An added O atom (bonded to 1 Hf at 1.97 Å and 3 Ti at 2.01 to 2.09 Å; 0.9 Å outside the electrode's outer plane) at interstitial O (0.9 Å outside the electrode's outer plane) in a stack of TiN(111)/m-HfO₂(001)/TiN(111) stack was studied in r²SCAN ΔSCF (remark: atoms' shifts narrowly missed their lab check; one small model of the interface; the shift's zero is unsure by a few tenths of an eV), where its O 1s binding energy shift referenced to the average in defect-free monoclinic HfO₂(001) at 3–5.5 Å from the metal equals -0.27 eV.
The O_N-Si_B associate in c-BN (q = 0) was studied in DFT-r2SCAN (remark: such values missed their lab check), where its initial-state N 1s core-level shift ΔEB with respect to the perfect crystal for the atom at 2.0 Å from the defect centre equals -0.16 eV, its initial-state contribution to the N 1s XPS binding-energy shift from the pristine crystal, averaged over 2 atoms 2.3 Å from the defect centre equals -0.10 eV, its average initial-state N 1s core-level shift (CLS, binding-energy scale) from pristine bulk for 2 atoms in the shell 2.6 Å from the defect center, lower in value of the shell's 2 environments equals -0.08 eV, its N 1s BE(defective) − BE(pristine), initial state only, 2-atom mean for the higher-valued of 2 kinds of site at 2.6 Å from the defect centre equals 0.37 eV, its initial-state N 1s core-level shift ΔEB with respect to the perfect crystal for the atom at 2.8 Å from the defect centre equals -0.27 eV and its initial-state contribution to the N 1s XPS binding-energy shift from the pristine crystal, averaged over 2 atoms 3.0 Å from the defect centre equals 0.01 eV.
gaseous TeCl(OSiMe3)⁺ (doublet, cation of: chloro(trimethylsiloxo)tellurium) was studied in ωB97X-D3(BJ), where its interatomic distance d(Te-Cl) equals 2.253 Å, its interatomic distance d(Te-O) equals 1.828 Å and its Cl–Te–O valence angle equals 103 °.
Within r²SCAN-D4//ωB97X-D3(BJ), the gas-phase reaction Ru(C2H5)Cp(CO) + Si(NH2)(OSiH3)3 → RuH(NHSi(OSiH3)3)(C2H5)Cp(CO) (second reactant: a molecular model of an amino group on oxide; surface modeled: silicon oxynitride) (remark: not checked against measurements; a species has a lower, rearranged form) is found to have a heat of reaction ΔH at 298 K of 25.6 kJ/mol.
Within HSE06-D3(BJ)//r²SCAN+rVV10 with a ωB97M-V cluster correction, the etch step (*O)SiF3 + HF(g) + NH3(g) → *OH + NH3(g) + SiF4(g) (HF breaking the last Si-O back bond, with NH3 as the proton's relay; once the site has reacted with 2 HF) on a-SiO₂ slab carrying 1.4 free OH per nm² of surface (Si center with bond distances of 1.56, 1.57 and 1.58 Å to F and 1.59 Å to O before reaction, 1.59 Å bond cleaved, 1.45 nm² simulation cell) (remark: r2SCAN+rVV10 missed its lab check on barriers; a barrierless path may exist; a higher saddle may lie on the way; one patch of a glass that a learned potential made; one site of one small amorphous model; the saddle covers only a later part of the step; the saddle covers only part of the step; the surface is metastable, as it has a lower form) is found to have a transition-state energy relative to the adsorbed products of 0.12 eV.
Within r²SCAN molecular dynamics, a primary knock-on fluorine atom in AlF₃ (α-AlF₃, CN = 2 (Al), 176 atoms, 0 K, knock-on ~3° off an anti-bond direction (away from the bonded neighbour), 29° from the closest bond, θc = 57°, miss distance 0.8 Å to the F atom 5.0 Å in front, one MD run with 39.1 eV PKA energy) is found to have a displacement of the primary knock-on atom from its lattice site at 342.76 fs of 3.44 Å.
Within DFT-r2SCAN, an O atom (bonded to 2 In and 1 Ga; to 3 In and 1 Ga without the defect; 2.88 Å from the defect) at an O vacancy holding two H (charge 0; as two H on metals; the missing O was bonded to 2 In and 1 Ga; nearest metals Ga at 1.9 Å, In at 2.0 Å, In at 2.1 Å, In at 3.4 Å and In at 3.8 Å) in non-crystalline In-Ga oxide of metal composition In:Ga = 2:1 (remark: such values missed their lab check; a learned potential made the glass; the structure isn't a minimum in HSE06; includes a lasting rearrangement of the glass) is found to have a ¹⁷O C_Q of 4.91 MHz and a η (EFG) of 0.47.
Within ωB97M-V/SMD//B3LYP-D4 with no outer waters and a literature proton hydration energy, the reaction [CeF₂(H₂O)₇]²⁺ ⇌ [CeF₂(OH)(H₂O)₅]⁺ + H₂O + H⁺ in aqueous solution (remark: this method missed its lab check; the method's mean absolute error on like measurements is 4.1 log units) is found to have a pK_a at 25 °C of -2.9 and a standard reaction free energy ΔG° at 25 °C of -16.7 kJ/mol.